First-principles data

Crystal	Symmetry	Case	Method	⟨ε⊥⟩ [%]
In₂BAs₃	P3m1	-1% uniaxial strain along [0001]	PBEsol	0.309
TiHfCN	R-3m	+2% uniaxial strain along [11-20]	PBEsol	-0.423
BaCrSb₂	I4/mmm	-1.6% uniaxial strain along [001]	PBEsol	0.620
LiVO2	I41/amd	+2.4% uniaxial strain along [110]	PBE	-0.650